DFT results

We ran PET-OMat-S (machine-learned potential) on tetragonal BaSr2Ti3O9 in #123 (uniaxial strain ∥ [110]: +1.5%) and found that its elastic strain energy is 2.284 meV per atom and its stress along the uniaxial loading direction (positive for tension) is 3.880 GPa.

When monoclinic LaYTaNbO8 in #3 is calculated with PBEsol, the calculated min. direct gap is 3.731 eV.

When trigonal Ga8SeS7 in #156 (at a pressure of 2 GPa) is calculated with PET-OMAD-S+D3(BJ) (machine-learned potential), the volume per atom is 20 Å³ per atom.

We ran PBE+D3(BJ) on monoclinic ZrPtS4 in #12 (under biaxial strain of +1.5% in the (100) plane, other dimensions fixed) and found that its elastic strain energy is 3.907 meV per atom and its ⟨σ∥⟩ (tension positive) is 2.125 GPa.

We ran PBE on orthorhombic Hf3ZrTiN5 in #44 (-1.5% (001) biaxial strain) and found that its volume per atom is 11 Å³ per atom.

When GaInO3 in R3 is calculated with PBEsol, the bulk modulus is 152 GPa.

When antiperovskite Ti3InC is calculated with PBE, the volume per atom is 15 Å³ per atom.

We ran r²SCAN+D4 on tetragonal Ga2Te5 in #87 (remark: doubtful) and found that its direction-averaged optical dielectric constant is 12.85 and its direction-averaged n(0) is 3.585.

We ran PBE+D3 on trigonal Ag2H in #164 and found that its N(E) within ~0.2 eV of EF is 0.136 states/eV per atom.

We ran PBE on tetragonal NbTlAlAs2 in #115 and found that its N(E) within ~0.2 eV of EF is 0.517 states/eV per atom.

When hexagonal MgTe in #186 is calculated with HSE06@PBE, the calculated min. direct gap is 3.110 eV. Measurements on MgTe (zincblende, F-43m) find a band gap of 3.4 eV (direct, low temperature).

When rhombohedral Ta5CN4 in #166 (at a pressure of 3 GPa) is calculated with r2SCAN, the N(E) within ~0.2 eV of EF is 0.337 states/eV per atom.